Simulation summary

## a-Te0.44S0.37Ge0.19
r2SCAN+rVV10 results
remark: a learned potential made the glass; the alloy has partly unmixed; this method failed its lab check; its conductivities tend to be low
Allen-Feldman thermal conductivity at 600 K: 0.141 W/(m·K)

## a-Se0.5Sb0.2S0.16Ge0.14
r2SCAN+rVV10 results
remark: a learned potential made the glass; this method failed its lab check; its conductivities tend to be low
Allen-Feldman thermal conductivity at 100 K: 0.136 W/(m·K)
Allen-Feldman thermal conductivity at 150 K: 0.144 W/(m·K)
Allen-Feldman thermal conductivity at 200 K: 0.148 W/(m·K)
Allen-Feldman thermal conductivity at 250 K: 0.150 W/(m·K)
Allen-Feldman thermal conductivity at 400 K: 0.152 W/(m·K)
Allen-Feldman thermal conductivity at 500 K: 0.153 W/(m·K)

## a-Al0.65Ti0.19Sr0.16O1.52
r2SCAN+rVV10 results
remark: a learned potential made the glass; this method failed its lab check; its conductivities tend to be low
Allen-Feldman thermal conductivity at 600 K: 1.32 W/(m·K)

## amorphous indium gallium oxide (Ga/(In+Ga) = 0.25)
r2SCAN+rVV10 results
remark: a learned potential made the glass; this method failed its lab check; its conductivities tend to be low
Allen-Feldman thermal conductivity at 600 K: 0.893 W/(m·K)